Calculated properties

formula; functional; interfacial cleavage energy [J m-2]; interfacial work of adhesion (bounded above by 2γ of the metal) [J m-2]; Young's contact angle [deg]; interlayer distance at the interface [Å]
vanadium(110)/Ti-terminated Mn5Si3-structured pentatitanium trisilicide (10−11); r2SCAN+rVV10; 4.28; 4.28; 62; 1.64